r²SCAN run on TaNb2Mo2Rh in I4mm, #107, at 8 GPa finished: change in volume = -3.210 %
r2SCAN+D3(BJ) run on ZrOHI in R-3m, at 8 GPa finished: change in volume = -10.03 %